Calculated properties

Compound  Symmetry  Theory  Remark  Calculated E$_{gap}$ [eV]
pyrite-type rhodium dioxide  -  HSE06  -  0.00
Ba$_{4}$Na$_{2}$O$_{11}$Ru$_{2}$  Amm2  HSE06  -  1.35
O$_{16}$V$_{9}$Zn$_{3}$  C2  HSE06  -  1.47
KO$_{13}$P$_{4}$Ta  P2$_{1}$2$_{1}$2$_{1}$  HSE06  -  5.47
Ni$_{3}$Sn$_{2}$Ti$_{2}$  R3m  HSE06  -  0.00
F$_{5}$KNaSc  C2/c  HSE06  -  8.77
As$_{2}$CsK  Amm2  HSE06  -  0.00
Fr$_{3}$H$_{7}$W  Fmm2  HSE06  -  2.38
AgBi$_{2}$S$_{5}$Sc  Cmc2$_{1}$  HSE06  -  1.64
SbSe$_{6}$Sn$_{3}$  P2$_{1}$/m  HSE06  -  0.00
Mn$_{2}$S$_{4}$Sn  Imma  HSE06  -  0.54
Br$_{8}$InTi$_{2}$  C2/m  HSE06  -  1.07
Fe(NH3)2PO4  Pnma  HSE06  -  4.08
CaO$_{2}$Sr  I4$_{1}$/amd  HSE06  -  5.02
C$_{15}$H$_{13}$Cl$_{2}$N$_{5}$Zn  C2/c  r2SCAN+rVV10  -  2.84
ErTmO2S  P3m1  HSE06  4f levels left out  4.17